Computed values

1. As4 S1 Se1 Te4 [P2/m]: LDA average electron effective mass 0.09 m_e
2. Fr2CaCl4 [I4/mmm]: r2SCAN average electron effective mass 0.39 m_e